First-principles data

* CaIn (Pm$\bar{3}$m): r2SCAN meta-GGA magnetic moment 0.00 μ_B/atom
* CsRh$_2$Cd$_4$ (P4/mmm): r2SCAN meta-GGA magnetic moment 0.00 μ_B/atom
* alpha-PbO2-type magnesium hydride: GW (G0W0@r2SCAN) computed band gap E$_g$ 6.23 eV
* Na2S2O7 (P-1): HSE06 hybrid DFT computed band gap E$_g$ 7.39 eV